Computed values

With r²SCAN, we obtain for Zn$_2$K$_3$F$_7$ (space group I4/mmm) (+2.4% biaxial strain in the (100) plane) a lowest ω$_{opt}$(Γ) (< 0 if imaginary) of 64.81 cm-1, an ε$_∞$ (isotropic average) of 2.144 and a long-wavelength refractive index n$_∞$ averaged over polarisation directions of 1.464.
With GFN1-xTB (tight binding), we obtain for Sn$_5$Ge$_4$Si (space group Imm2) a lowest ω$_{opt}$(Γ) (< 0 if imaginary) of 16.77 cm-1.
Calculations on Zr2VC2N (space group I4/mmm) with MACE-MPA-0 (machine-learned potential) yield a lowest ω$_{opt}$(Γ) (< 0 if imaginary) of -198.1 cm-1.
With HSE, we obtain for molybdenum phosphide (space group P-6m2) (+4.5% shear strain between [0001] and [11-20]) a lowest ω$_{opt}$(Γ) (< 0 if imaginary) of 378.7 cm-1.
With HSE, we obtain for Al2InP3 (space group P6322) a lowest ω$_{opt}$(Γ) (< 0 if imaginary) of -58.48 cm-1.
Calculations on TaVIn (space group Imma) with HSE yield a lowest ω$_{opt}$(Γ) (< 0 if imaginary) of 40.61 cm-1.
With r²SCAN, we obtain for BaB$_2$HfO$_6$ (space group R-3) (-1% uniaxial strain along [11-20]) a lowest ω$_{opt}$(Γ) (< 0 if imaginary) of 75.02 cm-1.
With MACE-MPA-0 (machine-learned potential), we obtain for B2 AlIr (space group Pm-3m) (+0.75% biaxial strain in the (110) plane) a lowest ω$_{opt}$(Γ) (< 0 if imaginary) of 236.9 cm-1.
Calculations on Sr$_2$BaO$_3$ (space group Immm) with GGA-PBEsol yield a lowest ω$_{opt}$(Γ) (< 0 if imaginary) of -189.2 cm-1, an ε$_∞$ (isotropic average) of 4.101 and a long-wavelength refractive index n$_∞$ averaged over polarisation directions of 2.025.
Calculations on AlKTe$_2$ (space group C2/c) with r²SCAN yield a lowest ω$_{opt}$(Γ) (< 0 if imaginary) of 16.62 cm-1, an ε$_∞$ (isotropic average) of 4.627 and a long-wavelength refractive index n$_∞$ averaged over polarisation directions of 2.151.
Calculations on Pb$_2$STe (space group R-3m) with GGA-PBEsol yield a lowest ω$_{opt}$(Γ) (< 0 if imaginary) of 32.44 cm-1.
With r²SCAN, we obtain for PdCuAs (space group F-43m) a lowest ω$_{opt}$(Γ) (< 0 if imaginary) of 125.5 cm-1.
With HSE, we obtain for GaInAg$_2$SeTe$_3$ (space group P1) a lowest ω$_{opt}$(Γ) (< 0 if imaginary) of 31.25 cm-1.
Calculations on β-molybdenum digermanide (-2.4% uniaxial strain along [100]) with HSE yield a lowest ω$_{opt}$(Γ) (< 0 if imaginary) of 198.1 cm-1.
With PET-OMat-S (machine-learned potential), we obtain for Ga$_3$In$_4$P$_3$As$_4$ (space group R3m) (+3% uniaxial strain along [0001], other dimensions held) a lowest ω$_{opt}$(Γ) (< 0 if imaginary) of 29.48 cm-1.
With HSE, we obtain for CuGa3As2Se2 (space group P-4m2) (at 3 GPa) a lowest ω$_{opt}$(Γ) (< 0 if imaginary) of 56.44 cm-1.